Calculated properties

With r²SCAN+rVV10, we obtain for the band of the Si-H stretch of SiH bonded to Ge and two Si (one mode per cell) beside the reacting site before the step SiH3CH3(g) → SiH2CH3* + H* (at two bonded surface atoms (bare Ge and bare Ge)) on otherwise H-covered Si(110) (1.3 nm² cell) (remark: not checked against measurements) an IR intensity per cell from the dynamic dipole normal to the surface of 10 km/mol.

Calculations on interstitial Rh in m-HfO2 (charge 0, spin 1/2, about C1 symmetry, nucleus: Hf with 7 O at 2.04 to 2.24 Å, 4.05 Å from the atom with the most spin) with HSE06 hybrid DFT (remark: hardly checked against measurements for such a metal; this charge is never the stable one; the isotropic part lacks core polarization) yield a ¹⁷⁷Hf isotropic hyperfine parameter a_iso of 6.10 MHz and a dipolar ¹⁷⁷Hf hyperfine coupling constant T (A∥ = a_iso + 2T) of 0.80 MHz.

Calculations on Si–O bond cleavage in Si(OH)F2-OSiH3 (a cluster model of SiO2) by F⁻ in aqueous solution (4 additional explicit water molecules, 1 M etchant, associative mechanism) with LC-ωPBE-D3(BJ)/SMD//B3LYP-D4 (remark: this method missed its lab check; in ωB97M-V/SMD it lies below a neighboring minimum, so is no barrier from that side) yield a TS4 Gibbs energy ΔG referenced to the separate reactants at 25 °C (transfer of hydrogen) of 42.1 kJ/mol.

With r²SCAN+rVV10 with HSE06 band edges, we obtain for interstitial Fe in rhombohedral Bi2Se3 in R-3m (remark: a lower state may be missing; a further charge may be stable; this method missed its lab check) a q_max (stable charge states) of 3 e and a lowest stable charge state of 1 e.

Calculations on the band of the Si-O stretch of OH bonded to Si (mixed with the bend of OH bonded to Si; motion of the slab's own bonds; the higher in wavenumber of 2 such; one mode per cell) at the reacting site before the step O-H* + O-SiCl3* → (O)2SiCl2* + HCl (earlier: SiCl4 binds at O-H and loses Cl as HCl) on amorphous SiO2 with 4.1 OH per nm² (1.5 nm² cell) with DFT (PBEsol) (remark: one small patch, and a learned potential made the glass) yield an average interatomic distance in the bonds that stretch of 1.604 Å.

With DD-PBE0 on HSE06 geometries, we obtain for a pair made of a N dopant on an O site and an Al dopant on a Si site in zircon (ZrSiO4) (charge +3, spin 1/2, about C1 symmetry, nucleus: Zr with 8 O at 2.02 to 2.44 Å, 3.31 Å from the atom with the most spin) a quadrupolar coupling constant of ⁹¹Zr of -37.8 MHz and a spin density integrated over the atom's Voronoi cell of 0.016 electrons.

With r²SCAN with semicore states, we obtain for an O atom (bonded to 4 In at 2.10 to 2.34 Å) (the higher in coupling of 2 such) in amorphous In2O3 (defect-free, quenched sample 6) (remark: such values missed their lab check; a learned potential made the glass) a ¹⁷O quadrupolar coupling constant C_Q of 2.12 MHz.

With HSE06 on r²SCAN+rVV10 geometries, we obtain for Al-doped tetragonal (P42/nmc) Hf0.25Zr0.75O2 with Al on 6.25% of cation sites and compensating vacancies on 1.56% of O sites (fully relaxed, single Zr23Hf7Al2O63 SQS) (remark: the same calculation in r2SCAN+rVV10 missed its lab check) a ΔE relative to the polar Pca2_1 phase of 9.7 meV per formula unit.